First-principles data

## amorphous multicomponent oxide with In, Ga and Zn cations in a mole ratio of 1:4:1, O atom (bonded to 2 Ga and 1 Zn at 1.79 to 1.97 Å), melt-quench model no. 6, without defects
HSE06 on r2SCAN geometries results
remark: such values missed their lab check; a learned potential made the glass; the sign means little, as η is near 1
quadrupole coupling C_Q of ¹⁷O: -4.01 MHz

## clean InN(0001)-2×2 with In adatoms, neutral Ca atom on In's site, 1.30 nm² cell
RPBE//r2SCAN+rVV10 results
remark: r2SCAN+rVV10 missed its lab check; includes a rearrangement of the surface; its electronic state is in doubt; the polar slab has an unscreened field; the reference's carrier lies at the surface, so it depends on that one's depth
segregation energy from the fifth atomic layer to an adatom's place (negative if favourable): 1.27 eV
segregation energy from the fifth atomic layer to the top atomic layer (a site that bears an adatom) (negative if favourable): -0.67 eV
segregation energy from the fifth atomic layer to the top atomic layer (a threefold site) (negative if favourable): -0.83 eV
segregation energy from the fifth atomic layer to the third atomic layer (negative if favourable): -0.12 eV

## amorphous In-Ga-Zn oxide (In:Ga:Zn = 2:1:3), In atom (with a share of the trapped electrons; neighbours O at 2.08, 2.21, 2.22 and 2.32 Å; nearest metal Zn at 2.71 Å; 2.45 Å from the defect) at an O vacancy holding one H (charge -1; as H on metal; the missing O was bonded to 2 In and 1 Ga; nearest metals Ga at 2.0 Å, In at 2.4 Å, In at 2.4 Å, Zn at 3.1 Å and Ga at 3.1 Å)
r2SCAN results
remark: not checked against measurements; a learned potential made the glass; it may ionize in a larger cell; metals trap two of the electrons, and in HSE06 such forms are almost never as stable as charge +1; includes a lasting rearrangement of the glass; without the cell's charged background, about 0.2 eV higher per unit of positive charge; with the core hole its sign may differ
initial-state In 1s binding-energy shift (relative to its element's mean in the defect-free film): 0.35 eV
initial-state In 1s binding-energy shift (relative to the same atom without the defect): 0.24 eV

## freestanding (010)-oriented brookite (Pbca) TiO₂ film 6 cation layers thick, Miller indices referred to a 9.2 × 5.4 × 5.1 Å cell, 5 H₂O adsorbed per 47 Å² surface cell on each side
r2SCAN+rVV10 results
remark: not checked against measurements
mean cation Bader charge in cation layer 1 (counted from the surface, mean of both faces): 2.35 e
mean cation Bader charge in cation layer 2 (counted from the surface, mean of both faces): 2.35 e
mean cation Bader charge in cation layer 3 (counted from the surface, mean of both faces): 2.35 e

## (0001) LaF₃, ligand transfer F* + TiBr4 → Br* + TiFBr3, which hands Br to a top La atom (originally bonded to 9 F), 1.33 nm² surface cell
RPBE//r2SCAN+rVV10 results
remark: not checked against measurements
adsorption energy before reaction (negative if bound): 0.31 eV

## α-cristobalite SiO₂(101) with a surface NH₂ density of 4.9 nm⁻², band of the N-H stretch of weakly hydrogen-bonded NH2 bonded to Hf and Si (the higher in wavenumber of 2 such; one mode per cell) at the reacting site after the step N-H* + Hf(NEtMe)4 → N-Hf(NEtMe)3* + HNEtMe, cell area 1.6 nm²
PBEsol results
remark: not checked against measurements; one of several forms of this termination; the product may have lower forms
infrared intensity (per cell, field normal to the surface): 22 km/mol

## gas-phase insertion reaction of GeH₂ with SiH₂I₂ giving GeH₂ISiH₂I
collision theory for hard spheres 5 Å across results
remark: not checked against measurements; no saddle was found, and the real rate may be far lower; may be far slower at low pressure
log10 of an upper bound on the rate constant in cm³ molecule⁻¹ s⁻¹ (100 °C, high-pressure limit): -9.5
log10 of an upper bound on the rate constant in cm³ molecule⁻¹ s⁻¹ (200 °C, high-pressure limit): -9.5
log10 of an upper bound on the rate constant in cm³ molecule⁻¹ s⁻¹ (300 °C, high-pressure limit): -9.4
log10 of an upper bound on the rate constant in cm³ molecule⁻¹ s⁻¹ (400 °C, high-pressure limit): -9.4

## solid W(iPr-amd)(C3H7N)Cl3 (C3H7N has SMILES CC(C)[N-2]), molecular crystal, space group P21/c, 8 formula units per primitive cell, an ordered model of a disordered crystal
rev-vdW-DF2 results
density: 1.844 g/cm³
lattice constant along the unique axis: 13.632 Å

## α-Al2O3 (space group R-3c), Sn on Al's site, net spin 0 μB at charge +1 and 1 μB at charge 0
DD-r2SCAN results
remark: one charge is never the lowest (negative U); such values missed their lab check
emission width at 0 K (electron capture at charge +1): 0.75 eV
emission width at 0 K (hole capture at charge 0): 0.77 eV

## amorphous In-Ga-Zn oxide (In:Ga:Zn = 4:1:1), In atom (with a share of the trapped electrons; neighbours O at 2.17, 2.19, 2.19 and 2.27 Å; nearest metal In at 2.99 Å; 1.89 Å from the defect) at an O vacancy with one H 2.9 Å away (charge -1; as H on metal; the missing O was bonded to 3 In and 1 Zn; the metals nearest to the vacant site are In at 1.9 Å, In at 2.1 Å, Zn at 2.2 Å, In at 2.2 Å and In at 3.6 Å)
r2SCAN results
remark: such values missed their lab check, which had only other elements; a learned potential made the glass; it may ionize in a larger cell; metals trap two of the electrons, and in HSE06 such forms are almost never as stable as charge +1
quadrupole coupling C_Q of ¹¹⁵In: 229 MHz
field-gradient asymmetry η: 0.54

## interstitial O in amorphous In-Ga oxide (In:Ga = 1:5)
HSE06 (relaxed in HSE06) results
remark: a learned potential made the glass; not checked against measurements; it may sooner change its charge at most sites; a lower hop is often missed
standard deviation over sites of the lowest single-hop barrier (charge 0, the O-O bond passes to another pair of O): 0.17 eV

## Ir(111) with a quarter monolayer of O adsorbed at fcc hollows in a (2×2) pattern, N atom (bonded to 2 C and Si; one of 2 alike) of intact adsorbed SiH2(NMe2)2, surface concentration Γ = 0.98 nm⁻²
PBEsol ΔSCF on r2SCAN+rVV10 geometries results
remark: its lab check passed, but had no case like this; at best metastable, as a reacted form is lower
core-level N 1s binding energy (from the Fermi level, calibrated to one measured line): 398.59 eV

## vanadium on Mo's site beside O on Te's site in free-standing monolayer 2H-MoTe2
rev-vdW-DF2 results
remark: not checked against measurements
binding energy (positive if they attract) (between neutral defects): 0.23 eV

## AlN (space group P63mc) with 1.39% Sn occupancy of the Al sites (6.7×10²⁰ Sn atoms per cm³), periodic neutral impurities, r2SCAN lattice of the undoped host, spin-orbit coupling neglected
r2SCAN results
remark: not checked against measurements
calculated mean energy of the minority-spin impurity band in the gap (above the valence band edge): 4.48 eV
calculated bottom of the minority-spin impurity band in the gap (above the valence band edge): 4.30 eV
calculated top of the minority-spin impurity band in the gap (above the valence band edge): 4.54 eV
filling of the minority-spin impurity band in the gap: 0.0 %
share on Sn of the minority-spin impurity band in the gap: 30 %
share on Sn's neighbors of the minority-spin impurity band in the gap: 50 %

## a-In-Zn-O (cation ratio In:Zn = 1:1), O atom (bonded to 2 In and 2 Zn; 2.86 Å from the defect) at interstitial H (charge -1; as a hydroxyl; nearest metals Zn at 2.4 Å, Zn at 2.5 Å, Zn at 2.8 Å, Zn at 2.8 Å and Zn at 2.8 Å)
r2SCAN results
remark: such values missed their lab check; a learned potential made the glass; it may ionize in a larger cell; metals trap two of the electrons, and in HSE06 such forms are almost never as stable as charge +1
quadrupole coupling C_Q of ¹⁷O: -1.04 MHz
field-gradient asymmetry η: 0.21

## single adatom of Ga on a one-layer-thick MoS₂ sheet
r2SCAN+rVV10 results
remark: the program warned about an electronic state
distance to the nearest S atom (at the easiest hop's saddle): 2.75 Å
height above the clean surface's outermost atom (at the easiest hop's saddle): 2.10 Å
Bader charge (at the easiest hop's saddle): 0.59 e
magnitude of its Hirshfeld spin moment (at the easiest hop's saddle): 0.20 μB